{"formula": "β-Ga2O3", "sg": "C2/m, monoclinic", "case": "vanadium-for-gallium substitution, charge state +2, on the octahedral gallium site", "xc": "GGA-PBEsol", "interatomic distance r between V and its 5th–6th closest O atoms [Å]": 2.10, "bond-stretching force constant k between V and its 5th through 6th closest O atoms [eV/Å²]": -0.6}